Computed values

DyAuSn (space group P63mc) by r2SCAN -> E_f -0.92 eV per atom